First-principles data

crystal & space group & system & functional & remark & result \\
\hline
AgCu$_{5}$P & P4/mmm & O substituting for P, 1 in 4 & DFT-r2SCAN & - & lattice constant a 3.789 Å; length of lattice vector c 6.303 Å; mean dopant-site bond length (CN = 8) 2.259 Å; relative variation of the volume per atom -1.968 % \\
YNi3AuB & P-31m & Se substituting for B, 1 in 6 & optB88-vdW & - & D(E) averaged from about 0.4 eV below to about 0.4 eV above E$_{F}$ 0.508 states/eV per atom \\
MgScZr$_{2}$C & P4/mmm & N substituting for C, 1 in 6 & BEEF-vdW & doubtful: it includes the strain energy of another functional's geometry & substitutional energy -1.99 eV \\
CdSn$_{6}$ZnO$_{8}$ & Pm & neutral vacancy on the Sn sublattice (site 2 of 6), 32-atom cell & DFT (LDA) & - & D(E) averaged from about 0.4 eV below to about 0.4 eV above E$_{F}$ 0.132 states/eV per atom \\